Computed values

When a gain peak (mostly the symmetric C-H stretch of CH3 bonded to Ge) in the infrared difference spectrum (after less before, reacting groups only, field normal to the surface, 20 cm-1 line width) of the step SiH3CH3(g) → SiH3* + CH3* (at the two atoms of one dimer (bare Ge and bare Ge)) on (2×1) Si(001) with H termination everywhere else (2.4 nm² cell) is calculated with r2SCAN+rVV10 (remark: not checked against measurements; the product may have lower forms), the infrared intensity per cell of a single line as high as the gain peak is 3.2 km/mol.
We ran LAK on r2SCAN geometries on a Ga atom (bonded to 4 O; 3.46 Å from the defect) at an O vacancy holding one H (charge +1; as H on metal; the missing O was bonded to 1 Ga and 3 Zn; nearest metals Zn at 1.7 Å, Zn at 2.0 Å, Ga at 2.1 Å, Zn at 2.9 Å and Ga at 3.4 Å) in amorphous Ga-Zn oxide (Ga:Zn = 1:1) (remark: such values missed their lab check; a learned potential made the glass; the sign means little, as η is near 1) and found that its ⁷¹Ga quadrupolar coupling constant C_Q is -8.4 MHz.
When a pair made of a hafnium substitutional on lanthanum and a vacancy on the lanthanum sublattice (HfLa–VLa) in hexagonal lanthanum oxide [P-3m1, No. 164] (charge -1, spin 1/2, about C1 symmetry, nucleus: Hf with 6 O at 2.07 to 2.15 Å, part of the defect, 3.37 Å from the atom with the most spin) is calculated with hybrid DFT (HSE06) (remark: this charge is never the stable one; not fully relaxed), the spin-up minus spin-down electron count in the atom's Voronoi cell is -0.007 electrons and the d-orbital spin population in the atom's PAW sphere is -0.006 electrons.
When gaseous B(NHMe)3 (name: tris(methylamino)borane) is calculated with binary-encounter-Bethe (BEB) theory on G0W0 levels//ωB97X-D3(BJ) (remark: not checked against measurements), the electron-impact ionisation rate coefficient for Maxwellian electrons at kT = 2 eV is 6.7e-16 m³/s, the electron-impact ionisation rate coefficient for Maxwellian electrons at kT = 3 eV is 4.5e-15 m³/s, the electron-impact ionisation rate coefficient for Maxwellian electrons at kT = 5 eV is 2.7e-14 m³/s and the electron-impact ionisation rate coefficient for Maxwellian electrons at kT = 10 eV is 1.3e-13 m³/s.
We ran hybrid DFT (HSE06) on an osmium substitutional on silicon (OsSi) in alpha-quartz silica (charge -1, spin 3/2, about C2 symmetry, nucleus: Si with 4 O at 1.60 to 1.63 Å, 3.01 Å from the atom with the most spin, mean of 2 alike) and found that its spin-up minus spin-down electron count in the atom's Voronoi cell is 0.004 electrons, its PAW-sphere s spin population of the atom is 0.001 electrons, its PAW-sphere p spin population of the atom is 0.002 electrons and its d-orbital spin population in the atom's PAW sphere is 0.003 electrons.
We ran r2SCAN on r2SCAN+rVV10 geometries on a free-standing (001) slab of antipolar orthorhombic (Pbca) ZrO2 with 6 cation layers (indexed on a 10.1 × 5.3 × 5.1 Å cell, with 2 × (O replaced by 2 F) on each face per 53 Å² cell) (remark: not checked against measurements) and found that its surface formation energy (mean of both faces, relative to the crystal and free HF and H2O at 0 K) is -0.08 J/m^2, its energy with respect to the bulk monoclinic (P21/c) phase and isolated HF and H2O molecules at 0 K is 18.6 meV per cation, its E_rel of the parent crystal (reference: bulk monoclinic P21/c) is 39.8 meV per cation and its absolute vacuum-level difference between the two surfaces is 0.00 eV.
When one impact of a neutral 50 eV Ar atom on pristine (100) facet of TiN (incident at 75° from the normal, on a line that passes 1.24 Å from N at the top and 1.97 Å from Ti 0.2 Å below the top, slab at 0 K, depths below the host's highest atom, negative above it) is calculated with r2SCAN molecular dynamics (remark: one trajectory, not a mean), the kinetic energy (KE) of the bombarding particle after 25.9 fs is 49.93 eV, the kinetic energy (KE) of the bombarding particle after 30.1 fs is 49.87 eV, the kinetic energy (KE) of the bombarding particle after 59.6 fs is 47.74 eV, the kinetic energy (KE) of the bombarding particle after 70 fs is 43.80 eV, the kinetic energy (KE) of the bombarding particle after 86 fs is 43.11 eV and the kinetic energy (KE) of the bombarding particle after 121.9 fs is 43.78 eV.
We ran PBEsol on rescaled r2SCAN geometries on a suspended (110)-oriented film, 2.94 nm in thickness, of molybdenum disilicide [I4/mmm, No. 139] (13 atomic layers, with 5.6 F atoms/nm² adsorbed in an ordered layer on the top face) (remark: not checked against measurements) and found that its fluorine adsorption energy ΔE_ads per adatom (referenced to ½ F2, negative if favorable, without zero-point correction) is -3.61 eV.